{"compound": "exchange reaction SiH2ClCH3(g) + SiH4(g) → SiH3Cl(g) + SiH3CH3(g)", "method": "ωB97M-V//ωB97X-D3(BJ)", "Eckart tunnelling factor κ at 100 °C for the highest TS": 1.1, "Eckart tunnelling factor κ at 200 °C for the highest TS": 1.1, "Eckart tunnelling factor κ at 300 °C for the highest TS": 1, "Eckart tunnelling factor κ at 400 °C for the highest TS": 1}
{"compound": "surface reaction OC(O)CC(O)O_ads → OC(O)CCO_ads + O_ads on single-crystal Ir(100)", "method": "harmonic transition-state theory on optB88-vdW//rev-vdW-DF2", "remark": "the same calculation in rev-vdW-DF2 missed its lab check on barriers; the saddle has no imaginary mode on a rigid slab", "log10 kf(200 °C) in s⁻¹": 6.3, "log10 kf(300 °C) in s⁻¹": 7.7, "log10 kf(400 °C) in s⁻¹": 8.6, "log₁₀(k_−1/s⁻¹), reverse step, per site with θ = 1 for each reacting adsorbate, T = 300 °C": 9.5}